formula; system; functional; remark; result
amorphous InGaZnO4 (cooled at 270 K/ps); O atom (bonded to 1 In and 3 Zn at 1.89 to 2.11 Å), defect-free, quenched sample 7; HSE06 on r2SCAN geometries; "such values missed their lab check; a learned potential made the glass"; ¹⁷O quadrupolar coupling constant C_Q -2.24 MHz
a-Ga2O3; "O atom (bonded to 4 Ga; 2.24 Å from the defect) at an O vacancy holding one H (charge +1; as H on metal; the missing O was bonded to 3 Ga; nearest metals Ga at 1.8 Å, Ga at 1.9 Å, Ga at 2.4 Å, Ga at 3.3 Å and Ga at 3.6 Å)"; LAK on r2SCAN geometries; "such values missed their lab check; a learned potential made the glass"; ¹⁷O quadrupolar coupling constant C_Q 2.40 MHz
a-In2O3; O atom (bonded to 3 In at 2.09 to 2.22 Å), non-defective cell, melt-quench realization 1; HSE06 on r2SCAN geometries; "such values missed their lab check; a learned potential made the glass"; ¹⁷O quadrupolar coupling constant C_Q -3.20 MHz
amorphous multicomponent oxide with In, Ga and Zn cations in a mole ratio of 2:1:1; "O atom (bonded to 2 In and 1 Ga; 1.89 Å from the defect) at an O vacancy (charge +2; the missing O was bonded to 1 In, 1 Ga and 2 Zn; nearest metals Zn at 1.9 Å, Ga at 2.0 Å, In at 2.0 Å, Zn at 2.7 Å and Zn at 3.7 Å)"; LAK on r2SCAN geometries; "such values missed their lab check; a learned potential made the glass; includes a lasting rearrangement of the glass"; ¹⁷O quadrupolar coupling constant C_Q 5.53 MHz
amorphous In-Ga-Zn oxide (In:Ga:Zn = 1:1:2); "O atom (bonded to 2 In and 2 Zn; 2.71 Å from the defect) at interstitial H (charge -1; as H on metal; nearest metals In at 1.8 Å, In at 2.0 Å, In at 2.9 Å, Zn at 3.0 Å and Zn at 3.0 Å)"; LAK on r2SCAN geometries; "such values missed their lab check; a learned potential made the glass; usually not the lowest form at this charge; includes a lasting rearrangement of the glass"; ¹⁷O quadrupolar coupling constant C_Q -2.78 MHz
amorphous multicomponent oxide with In, Ga and Zn cations in a mole ratio of 1:4:1; "O atom (bonded to 3 Ga; 3.72 Å from the defect) at an O vacancy holding one H (charge -1; as H on metal; the missing O was bonded to 1 In and 2 Ga; nearest metals Ga at 1.7 Å, In at 1.8 Å, Ga at 2.3 Å, Ga at 3.2 Å and Ga at 3.3 Å)"; r²SCAN; "such values missed their lab check; a learned potential made the glass; metals trap two of the electrons, and in HSE06 such forms are almost never as stable as charge +1"; "¹⁷O quadrupolar coupling constant C_Q 6.52 MHz; quadrupolar asymmetry parameter η_Q 0.22"
amorphous multicomponent oxide with In, Ga and Zn cations in a mole ratio of 1:1:4; "O atom (bonded to 1 Ga and 3 Zn; 3.73 Å from the defect) at interstitial H (charge +1; as a hydroxyl; nearest metals In at 2.5 Å, Zn at 2.5 Å, Zn at 2.5 Å, Zn at 2.7 Å and In at 2.8 Å)"; r²SCAN; "such values missed their lab check; a learned potential made the glass; includes a lasting rearrangement of the glass"; "¹⁷O quadrupolar coupling constant C_Q -2.57 MHz; quadrupolar asymmetry parameter η_Q 0.77"
amorphous indium zinc oxide with an atomic In:Zn ratio of 2:1; O atom (bonded to 3 In and 1 Zn at 1.94 to 2.26 Å), non-defective cell, melt-quench realization 1; HSE06 on r2SCAN geometries; "such values missed their lab check; a learned potential made the glass"; ¹⁷O quadrupolar coupling constant C_Q 2.78 MHz
amorphous In-Ga-Zn oxide (In:Ga:Zn = 2:2:1); "O atom (bonded to 2 In and 1 Ga; to 3 In and 1 Ga without the defect; 3.53 Å from the defect) at interstitial H (charge +1; as a hydroxyl; nearest metals Ga at 2.4 Å, Zn at 2.5 Å, Ga at 2.5 Å, Ga at 2.8 Å and In at 2.9 Å)"; r²SCAN; "such values missed their lab check; a learned potential made the glass; includes a lasting rearrangement of the glass"; "¹⁷O quadrupolar coupling constant C_Q 5.16 MHz; quadrupolar asymmetry parameter η_Q 0.41"
amorphous multicomponent oxide with In, Ga and Zn cations in a mole ratio of 1:2:1; "O atom (bonded to 1 In and 2 Ga; 2.68 Å from the defect) at an O vacancy holding two H (charge 0; as two H on metals; the missing O was bonded to 1 In, 2 Ga and 1 Zn; nearest metals Zn at 1.9 Å, Ga at 2.0 Å, In at 2.2 Å, Ga at 3.0 Å and Ga at 3.2 Å)"; r²SCAN; "such values missed their lab check; a learned potential made the glass; includes a lasting rearrangement of the glass"; "¹⁷O quadrupolar coupling constant C_Q 5.43 MHz; quadrupolar asymmetry parameter η_Q 0.68"
amorphous In-Ga-Zn oxide (In:Ga:Zn = 5:1:6); "O atom (bonded to 1 In, 1 Ga and 2 Zn; 3.43 Å from the defect) at interstitial H (charge +1; as a hydroxyl; nearest metals Zn at 2.3 Å, In at 2.4 Å, In at 2.5 Å, Zn at 2.6 Å and In at 3.0 Å)"; LAK on r2SCAN geometries; "such values missed their lab check; a learned potential made the glass"; ¹⁷O quadrupolar coupling constant C_Q 2.92 MHz
amorphous Ga-Zn oxide (Ga:Zn = 1:5); "O atom (bonded to 4 Zn; 2.31 Å from the defect) at interstitial H (charge +1; as a hydroxyl; nearest metals Zn at 2.3 Å, Zn at 2.4 Å, Zn at 2.5 Å, Zn at 2.7 Å and Zn at 2.7 Å)"; LAK on r2SCAN geometries; "such values missed their lab check; a learned potential made the glass; includes a lasting rearrangement of the glass"; ¹⁷O quadrupolar coupling constant C_Q -1.90 MHz
amorphous In-Ga-Zn oxide (In:Ga:Zn = 2:3:1); O atom (bonded to 2 In and 1 Ga at 1.89 to 2.13 Å), defect-free, quenched sample 1; LAK on r2SCAN geometries; "such values missed their lab check; a learned potential made the glass"; ¹⁷O quadrupolar coupling constant C_Q 4.68 MHz
amorphous gallium zinc oxide with an atomic Ga:Zn ratio of 5:1; O atom (bonded to 2 Ga and 1 Zn at 1.81 to 2.01 Å), non-defective cell, melt-quench realization 2; LAK on r2SCAN geometries; "such values missed their lab check; a learned potential made the glass"; ¹⁷O quadrupolar coupling constant C_Q 4.02 MHz
amorphous multicomponent oxide with In, Ga and Zn cations in a mole ratio of 4:2:3; "O atom (bonded to 2 In and 1 Ga; 3.23 Å from the defect) at an O vacancy holding one H (charge +1; as H on metal; the missing O was bonded to 2 In and 1 Ga; nearest metals Ga at 1.7 Å, In at 2.2 Å, In at 2.3 Å, Zn at 2.7 Å and Zn at 3.5 Å)"; r²SCAN; "such values missed their lab check; a learned potential made the glass"; "¹⁷O quadrupolar coupling constant C_Q 5.42 MHz; quadrupolar asymmetry parameter η_Q 0.29"
amorphous multicomponent oxide with In, Ga and Zn cations in a mole ratio of 4:1:1; O atom (bonded to 3 In at 2.11 to 2.21 Å), non-defective cell, melt-quench realization 1; r²SCAN; "such values missed their lab check; a learned potential made the glass"; "¹⁷O quadrupolar coupling constant C_Q 4.42 MHz; quadrupolar asymmetry parameter η_Q 0.42"
amorphous multicomponent oxide with In, Ga and Zn cations in a mole ratio of 1:3:2; O atom (bonded to 1 In, 1 Ga and 1 Zn at 1.79 to 2.12 Å), non-defective cell, melt-quench realization 5; r²SCAN; "such values missed their lab check; a learned potential made the glass"; "¹⁷O quadrupolar coupling constant C_Q 5.71 MHz; quadrupolar asymmetry parameter η_Q 0.69"
amorphous multicomponent oxide with In, Ga and Zn cations in a mole ratio of 3:1:2; "O atom (bonded to 2 In and 2 Zn; 3.52 Å from the defect) at an O vacancy holding one H (charge -1; as H on metal; the missing O was bonded to 1 In, 1 Ga and 2 Zn; nearest metals Zn at 1.9 Å, Ga at 1.9 Å, Zn at 2.4 Å, In at 3.2 Å and Ga at 3.4 Å)"; HSE06 on r2SCAN geometries; "such values missed their lab check; a learned potential made the glass; it may ionize in a larger cell; metals trap two of the electrons, and in HSE06 such forms are almost never as stable as charge +1"; ¹⁷O quadrupolar coupling constant C_Q -1.66 MHz
amorphous In-Ga oxide (In:Ga = 1:1); "O atom (neighbours Ga at 2.02 Å (which has 5 O), In at 2.17 Å (5 O), In at 2.19 Å (6 O), Ga at 2.27 Å (4 O); 2.37 Å from the defect) at an O vacancy (charge 0; the missing O was bonded to 3 In and 1 Ga; nearest metals Ga at 1.8 Å, In at 1.8 Å, In at 2.2 Å, In at 2.5 Å and Ga at 3.3 Å)"; LAK on r2SCAN geometries; "such values missed their lab check; a learned potential made the glass"; "¹⁷O quadrupolar coupling constant C_Q 2.20 MHz; quadrupolar asymmetry parameter η_Q 0.77"